DFT-HSE06 gives Ba$_{2}$Np$_{3}$Se$_{8}$ (C2/m) a calculated lowest direct bandgap of 1.96 eV.
r²SCAN+rVV10 predicts that CsS$_{5}$SnTa (P$\bar{1}$) has a n(Cs 5p) per atom summed over filled states of 6.0, a band center ε_5p − E$_{VBM}$ of occupied Cs states of -7.33 eV, a n(Sn 5s) per atom summed over filled states of 1.2, a band center ε_5s − E$_{VBM}$ of occupied Sn states of -7.92 eV, a n(Sn 5p) per atom summed over filled states of 2.0 and a n(Ta 5d) per atom summed over filled states of 3.5.